Relaxed structures from a DFT study of the step O-HfCl3* + H → O-HfCl2* + HCl (earlier: HfCl4 binds at O-H and loses Cl as HCl) on α-cristobalite SiO2(101) with 4.9 single silanols per nm²

They can include metastable forms, forms that only their symmetry keeps from distorting, and reference structures, such as a clean host or a free molecule. Many lattices were held, and may come from another functional. Learned potentials proposed many of the starting structures, and made any amorphous part.

A slab (2 Cl, 15 H, 1 Hf, 64 O and 32 Si atoms, net moment 1 μB), relaxed in r2SCAN+rVV10 with the first 40 atoms held:
114
Lattice="12.8567 0 0 -2.0524 12.6918 0 0 0 21" pbc="T T F"
H 7.08 2.814 4.75
H 3.353 5.987 4.75
H -0.375 9.16 4.75
H 8.755 12.333 4.75
H 1.73 0.184 5.224
H 10.859 3.357 5.224
H 7.132 6.53 5.224
H 3.405 9.703 5.224
O 5.86 1.102 6.082
Si 6.589 2.542 6.105
O 2.133 4.275 6.082
Si 2.862 5.715 6.105
O 11.262 7.448 6.082
Si -0.866 8.888 6.105
O 7.535 10.621 6.082
Si 8.264 12.061 6.105
O 9.267 0.518 6.524
O 5.539 3.691 6.524
O 1.812 6.864 6.524
O 10.941 10.037 6.524
Si 2.254 0.295 6.593
O 0 2.816 6.648
Si 11.383 3.467 6.593
O 9.129 5.989 6.648
Si 7.656 6.64 6.593
O 5.402 9.162 6.648
Si 3.929 9.813 6.593
O 1.675 12.335 6.648
O 2.383 1.84 7.04
O 11.512 5.013 7.04
O 7.785 8.186 7.04
O 4.058 11.358 7.04
Si 5.232 0.017 7.095
Si 1.505 3.19 7.095
Si 10.634 6.363 7.095
Si 6.907 9.536 7.095
O 7.806 2.577 7.164
O 4.078 5.75 7.164
O 0.351 8.923 7.164
O 9.481 12.096 7.164
Si 9.106 1.72 7.606
O 10.409 2.674 7.617
Si 5.379 4.897 7.605
O 6.683 5.85 7.616
Si 1.644 8.061 7.596
O 2.952 9.015 7.619
Si 10.783 11.237 7.605
O -0.774 12.197 7.614
O 5.227 0.646 8.588
O 1.53 3.83 8.572
O 10.656 7.011 8.57
O 6.957 10.161 8.581
O 8.911 1.158 9.113
O 5.192 4.364 9.12
O 1.396 7.44 9.063
O 10.612 10.659 9.103
Si 4.557 0.409 10.037
O 0.074 2.152 9.976
Si 0.853 3.573 10.009
O 9.23 5.328 9.984
Si 9.997 6.758 10.016
O 5.461 8.518 9.985
Si 6.301 9.902 10.024
O 1.715 11.69 10.027
O -0.176 4.772 10.341
O 5.282 11.123 10.339
O 3.583 1.635 10.42
O 8.969 7.953 10.36
Si 9.404 1.362 10.646
Si 1.91 7.641 10.581
Si 11.084 10.864 10.643
Si 5.67 4.57 10.656
O 3.385 6.999 10.739
O 10.872 0.744 10.876
O 7.141 3.957 10.882
O 2.062 9.208 10.921
O -0.312 10.231 10.909
O 9.5 2.92 11.049
O -1.649 12.433 11.01
Si 12.424 1.115 11.122
O 2.006 3.596 11.14
Si 8.689 4.316 11.137
O 5.772 6.13 11.094
O 11.165 6.781 11.133
Si 4.886 7.479 11.082
Si 1.246 10.589 11.136
O 5.745 0.389 11.152
O 7.429 9.899 11.175
Si 5.044 12.261 11.449
Si 3.348 2.79 11.543
Si -0.392 5.891 11.496
Si 8.779 9.061 11.536
O 8.353 0.556 11.594
O 4.619 3.788 11.597
O 0.898 6.87 11.58
O 10.009 10.11 11.578
O 4.982 8.307 12.493
O -0.221 1.811 12.581
O 8.894 5.028 12.588
O 1.618 11.152 12.595
H 9.792 5.009 12.949
O -0.75 5.172 12.91
H 4.97 10.514 12.895
O 4.687 11.446 12.871
H 0.645 1.693 12.994
O 3.028 2.172 13.004
H 8.587 7.391 13.005
O 8.619 8.354 12.977
H -0.376 4.299 13.077
H 4.868 7.828 13.318
H 3.783 1.964 13.581
Hf 2.746 11.794 14.039
Cl 5.787 1.259 14.418
Cl 1.599 11.287 15.986

A slab (2 Cl, 15 H, 1 Hf, 64 O and 32 Si atoms, net moment 1 μB), relaxed in rev-vdW-DF2 with the first 40 atoms held:
114
Lattice="12.8567 0 0 -2.0524 12.6918 0 0 0 21" pbc="T T F"
H 7.08 2.814 4.75
H 3.353 5.987 4.75
H -0.375 9.16 4.75
H 8.755 12.333 4.75
H 1.73 0.184 5.224
H 10.859 3.357 5.224
H 7.132 6.53 5.224
H 3.405 9.703 5.224
O 5.86 1.102 6.082
Si 6.589 2.542 6.105
O 2.133 4.275 6.082
Si 2.862 5.715 6.105
O 11.262 7.448 6.082
Si -0.866 8.888 6.105
O 7.535 10.621 6.082
Si 8.264 12.061 6.105
O 9.267 0.518 6.524
O 5.539 3.691 6.524
O 1.812 6.864 6.524
O 10.941 10.037 6.524
Si 2.254 0.295 6.593
O 0 2.816 6.648
Si 11.383 3.467 6.593
O 9.129 5.989 6.648
Si 7.656 6.64 6.593
O 5.402 9.162 6.648
Si 3.929 9.813 6.593
O 1.675 12.335 6.648
O 2.383 1.84 7.04
O 11.512 5.013 7.04
O 7.785 8.186 7.04
O 4.058 11.358 7.04
Si 5.232 0.017 7.095
Si 1.505 3.19 7.095
Si 10.634 6.363 7.095
Si 6.907 9.536 7.095
O 7.806 2.577 7.164
O 4.078 5.75 7.164
O 0.351 8.923 7.164
O 9.481 12.096 7.164
Si 9.108 1.715 7.628
O 10.419 2.675 7.648
Si 5.38 4.892 7.627
O 6.692 5.851 7.647
Si 1.645 8.056 7.618
O 2.961 9.016 7.649
Si 10.783 11.232 7.626
O -0.764 12.196 7.646
O 5.229 0.655 8.601
O 1.535 3.842 8.583
O 10.66 7.022 8.58
O 6.962 10.171 8.592
O 8.903 1.142 9.144
O 1.383 7.42 9.091
O 10.588 10.645 9.131
O 5.183 4.348 9.151
O 0.087 2.133 9.996
Si 0.848 3.577 10.026
O 9.233 5.313 10.002
Si 9.99 6.762 10.033
O 5.46 8.504 10.001
Si 6.294 9.907 10.042
Si 4.553 0.415 10.06
O 1.722 11.676 10.055
O 5.249 11.126 10.348
O 3.553 1.638 10.436
O -0.211 4.769 10.35
O 8.936 7.953 10.372
Si 1.921 7.612 10.616
Si 9.42 1.338 10.685
Si 5.682 4.548 10.697
Si 11.091 10.836 10.677
O 3.4 6.943 10.763
O 10.891 0.691 10.906
O 7.156 3.904 10.916
O -0.302 10.165 10.909
O 2.109 9.188 10.959
O 9.549 2.904 11.098
O 5.816 6.116 11.144
Si 4.899 7.461 11.12
O -1.599 12.411 11.06
O 5.741 0.422 11.194
Si 12.447 1.094 11.164
O 1.999 3.633 11.176
Si 8.709 4.298 11.177
O 11.157 6.809 11.171
O 7.416 9.926 11.216
Si 1.255 10.561 11.167
Si -0.41 5.883 11.532
Si 5.03 12.255 11.49
Si 3.331 2.79 11.585
O 0.904 6.848 11.636
Si 8.759 9.053 11.578
O 10.014 10.091 11.637
O 8.363 0.539 11.653
O 4.627 3.774 11.66
O 4.978 8.308 12.537
O -0.207 1.807 12.63
O 8.909 5.027 12.636
O 1.591 11.128 12.648
O -0.798 5.143 12.945
H 4.933 10.467 12.918
O 4.659 11.415 12.912
H 0.676 1.703 13.038
O 2.974 2.157 13.047
H 9.822 4.999 12.995
H 8.598 7.349 13.039
O 8.567 8.324 13.019
H -0.425 4.255 13.103
H 4.927 7.819 13.375
H 3.723 1.897 13.628
Hf 2.722 11.709 14.123
Cl 5.723 1.19 14.52
Cl 1.629 11.084 16.07

A slab (2 Cl, 15 H, 1 Hf, 64 O and 32 Si atoms, net moment 1 μB), relaxed in PBEsol with the first 40 atoms held:
114
Lattice="12.8567 0 0 -2.0524 12.6918 0 0 0 21" pbc="T T F"
H 7.08 2.814 4.75
H 3.353 5.987 4.75
H -0.375 9.16 4.75
H 8.755 12.333 4.75
H 1.73 0.184 5.224
H 10.859 3.357 5.224
H 7.132 6.53 5.224
H 3.405 9.703 5.224
O 5.86 1.102 6.082
Si 6.589 2.542 6.105
O 2.133 4.275 6.082
Si 2.862 5.715 6.105
O 11.262 7.448 6.082
Si -0.866 8.888 6.105
O 7.535 10.621 6.082
Si 8.264 12.061 6.105
O 9.267 0.518 6.524
O 5.539 3.691 6.524
O 1.812 6.864 6.524
O 10.941 10.037 6.524
Si 2.254 0.295 6.593
O 0 2.816 6.648
Si 11.383 3.467 6.593
O 9.129 5.989 6.648
Si 7.656 6.64 6.593
O 5.402 9.162 6.648
Si 3.929 9.813 6.593
O 1.675 12.335 6.648
O 2.383 1.84 7.04
O 11.512 5.013 7.04
O 7.785 8.186 7.04
O 4.058 11.358 7.04
Si 5.232 0.017 7.095
Si 1.505 3.19 7.095
Si 10.634 6.363 7.095
Si 6.907 9.536 7.095
O 7.806 2.577 7.164
O 4.078 5.75 7.164
O 0.351 8.923 7.164
O 9.481 12.096 7.164
Si 9.109 1.718 7.624
O 10.417 2.675 7.636
Si 5.382 4.896 7.624
O 6.691 5.851 7.633
Si 1.646 8.058 7.612
O 2.958 9.016 7.638
Si 10.784 11.236 7.621
O -0.765 12.196 7.634
O 5.223 0.634 8.604
O 1.539 3.828 8.584
O 10.665 7.014 8.577
O 6.956 10.155 8.596
O 8.92 1.167 9.147
O 1.387 7.434 9.087
O 10.597 10.675 9.133
O 5.205 4.387 9.16
O 0.079 2.133 9.992
Si 0.851 3.566 10.024
O 9.213 5.325 9.988
Si 9.988 6.759 10.023
O 5.425 8.523 10.007
Si 6.292 9.901 10.047
Si 4.555 0.413 10.067
O 1.702 11.691 10.087
O -0.199 4.764 10.336
O 8.952 7.962 10.349
O 3.58 1.652 10.434
O 5.277 11.137 10.357
Si 1.886 7.63 10.621
Si 9.399 1.376 10.696
Si 5.661 4.599 10.714
Si 11.061 10.867 10.687
O 3.365 6.982 10.798
O -0.334 10.214 10.948
O 10.871 0.76 10.962
O 7.135 3.988 10.982
O 2.048 9.201 10.971
O 9.495 2.937 11.112
Si 4.859 7.507 11.14
O -1.653 12.433 11.093
O 5.744 0.413 11.191
Si 12.432 1.134 11.185
O 1.994 3.615 11.175
Si 8.696 4.348 11.194
O 5.763 6.161 11.177
O 11.149 6.792 11.158
O 7.408 9.89 11.221
Si 1.225 10.583 11.193
Si -0.421 5.867 11.515
Si 5.036 12.259 11.493
Si 3.337 2.793 11.582
O 0.875 6.847 11.628
Si 8.762 9.036 11.568
O 9.987 10.103 11.627
O 8.349 0.561 11.652
O 4.606 3.803 11.653
O 4.942 8.384 12.536
O -0.178 1.873 12.629
O 8.969 5.095 12.628
O 1.582 11.128 12.675
O -0.823 5.111 12.913
H 9.908 5.07 12.927
H 4.908 10.454 12.886
O 4.667 11.416 12.911
H 0.731 1.8 12.99
O 2.985 2.159 13.039
H -0.503 4.193 13.02
H 8.644 7.307 12.988
O 8.6 8.284 12.994
H 4.81 7.924 13.382
H 3.735 1.851 13.602
Hf 2.751 11.667 14.116
Cl 5.664 1.169 14.504
Cl 1.763 10.971 16.078
